Calculations on a Cl dopant on an O site (Cl_O) (3-fold site) in γ-HMnO2 [No. 14] (1/16 substitution) with r²SCAN yield a unit-cell edge length a of 5.446 Å, a lattice constant b of 5.436 Å, a unit cell dimension c of 5.511 Å, a mean nearest-neighbor distance dNN of the dopant site of 1.936 Å and a lattice volume change on a per-atom basis of 8.943 %.

Calculations on Fe [Fm-3m] with r²SCAN (remark: doubtful) yield a calculated band gap of 0.00 eV. In experiments on Fe (phase not stated), the band gap is 0 eV (a metal, no gap).

Calculations on a CdMgTe2(110) slab [No. 122] (thickness t = 6.9 Å) with PBE0@PBE yield a calculated min. direct gap of 3.401 eV.

With PET-OMat-S (machine-learned potential), we obtain for Fe2Te3Se [Pm] a formation enthalpy of -0.20 eV/atom.

Calculations on an Al dopant on a Si site (Al_Si) in Ge5Si [No. 119] (1/5 substitution) with PET-MAD-S 1.6 (machine-learned potential) yield a substitutional energy of -0.09 eV.

With r²SCAN+D3(BJ), we obtain for a Se dopant on a N site (Se_N) (site 1 of 2) in beta-Si3N4 (1/16 substitution) a calculated energy gap between occupied and unoccupied states of 0.000 eV.

Calculations on the (100) surface of NbMo [Cmmm] (8.0 Å film) with SevenNet-0 (machine-learned potential) yield a specific surface energy of 2.76 J/m².

Calculations on a TiZrO4(110) slab [No. 26] (thickness t = 7.1 Å) with GGA-PBEsol yield an ionisation energy of 7.52 eV.

Calculations on the (001) facet of guanajuatite (Bi2Se3) (thickness t = 22.9 Å) with vdW-DF2 yield an electron affinity χ of 4.55 eV.

With HSE, we obtain for the (001) surface of Ge [P43212] (3.6 Å film, hydrogen-capped) an ionisation energy of 6.26 eV.

Calculations on the (001) surface of rutile VO2 [P42/mnm] (4.3 Å film) with SevenNet-l3i5 (machine-learned potential) yield a specific surface energy of 1.49 J/m².

With GGA-PBEsol, we obtain for Hg3PbCd2S3Se3 [No. 157] (remark: doubtful: it includes the strain energy of another functional's geometry) a formation enthalpy of -0.33 eV/atom.

With GGA-PBE, we obtain for a neutral Si vacancy (next to 2 Cr, 3 Mo and 5 Si) in MoCr2Si6 [C222] (36-atom cell) an average nearest-neighbor outward relaxation at the defect site of -0.051 Å and a displacement d_max of the most displaced host atom of 0.191 Å.

Calculations on a neutral Ta interstitial (Ta_i) in TaLaBa2O6 [No. 148] (supercell size: 30 atoms, reference: pure elements) with GGA-PBE yield a formation energy of 5.88 eV.

With GGA-PBE, we obtain for an Al dopant on a Ge site (Al_Ge) in WGe2 [No. 139] (1/18 substitution) a unit-cell edge length a of 3.342 Å, a unit cell dimension c of 8.285 Å, an average bond length at the dopant site (10 nearest neighbors) of 2.741 Å and a lattice volume change on a per-atom basis of -0.264 %.

Calculations on a Ge2BiSbTe5(010) slab [No. 8] (thickness t = 9.3 Å) with MACE-MPA-0 (machine-learned potential) yield a specific surface energy of 0.14 J/m².

With GGA-PBEsol, we obtain for the (11-20) surface of HgZnSSe [R3m] (4.1 Å film) an average distance from each atom to its closest neighbor of 2.338 Å, a slab thickness d between the centres of the outermost atoms of 2.473 Å and a min. internuclear distance of 2.263 Å.

With revTPSS, we obtain for a GeSc2Se2Te2(100) slab [No. 44] (thickness t = 8.4 Å) (remark: doubtful: it includes the strain energy of another functional's geometry) a specific surface energy of 0.27 J/m².

Calculations on a ZnCdS2(11-20) slab [No. 156] (thickness t = 3.9 Å) with PET-OMat-S+D3(BJ) (machine-learned potential) yield a specific surface energy of 0.46 J/m².

Calculations on a neutral vacancy on the O sublattice (V_O) (next to 2 Si and 1 Sn) in SnSi3O8 [No. 12] (supercell size: 48 atoms, reference: pure elements) with vdW-DF-cx (remark: doubtful: it includes the strain energy of another functional's geometry) yield a formation energy of 4.49 eV.

Calculations on an In2Cu3ScO6(010) slab [No. 12] (thickness t = 14.8 Å) with r²SCAN+D3(BJ)-ATM yield an ionisation energy of 4.27 eV.

Calculations on a chalcopyrite AlCuSe2(110) slab [No. 122] (thickness t = 4.0 Å) with r²SCAN0 yield an electron affinity χ of 2.63 eV.

Calculations on a Cs dopant on a Rb site (Cs_Rb) in In2Au4Rb [No. 140] (1/4 substitution) with PET-OMAD-S (machine-learned potential) yield a substitutional energy of 0.13 eV.

With HSE, we obtain for a SnGeTe2(010) slab [No. 8] (thickness t = 8.6 Å) an electron affinity χ of 3.83 eV.

Calculations on the (11-20) surface of In2Bi [P-6m2] (8.1 Å film) with r²SCAN yield a WF of 3.70 eV.

With GGA-PBEsol, we obtain for Sc3Al2N5 [Immm] (remark: doubtful: it includes the strain energy of another functional's geometry) a formation enthalpy of -1.68 eV/atom.

With LDA, we obtain for Al2NiRu [No. 123] a density of states N(E) averaged over approximately EF ± 0.2 eV of 0.347 states/eV per atom and an average electron speed at the Fermi level of 5.354 10⁵ m/s.

With GGA-PBE, we obtain for NiFeCeSi [No. 63] a net magnetization of 0.11 Bohr magnetons per atom.

With PET-OMat-S (machine-learned potential), we obtain for the (010) surface of Sc3InAlN5 [Imm2] (6.7 Å film) a specific surface energy of 0.93 J/m².

Calculations on an As dopant on a Sn site (As_Sn) (site 4 of 6) in SiSn [No. 156] (1/18 substitution) with PET-OMat-S (machine-learned potential) yield a substitutional energy of 0.21 eV.

Calculations on Ga4PtRhLi2 [No. 166] with GGA-PBE yield a formation enthalpy of -0.58 eV/atom.

Calculations on a 2D sheet of YCl [No. 166] (1L) with LDA yield a density of states N(E) averaged over approximately EF ± 0.2 eV of 1.557 states/eV per atom.